crystal, space group, case, method, calculated energy band gap [eV], experimental value
rhombohedral Ir4P4TeSe3, #146, -, hybrid DFT (HSE06), 1.94, -
tetragonal lanthanum cobalt zinc germanide (La2Co4ZnGe3), #115, -, DFT (r2SCAN), 0.00, -
PbRuTeO6, P312, at 5 GPa, hybrid DFT (HSE06), 1.71, -
rhombohedral La2Ge2Se, #166, at a pressure of 4 GPa, mBEEF, 0.00, -
Sc2AlHg, Fm-3m, -, hybrid DFT (HSE06), 0.00, -
monoclinic strontium niobium oxide (Sr2Nb2O7), #12, -, CAM-B3LYP, 8.80, "Sr2Nb2O7 (layered perovskite, Cmc21): band gap 3.9 eV"
Ir5Pt, Cmmm, -1% biaxial strain in the (001) plane, HSE12s, 0.00, -
tetragonal NbV2Al intermetallic, #139, -, r²SCAN+rVV10, 0.00, -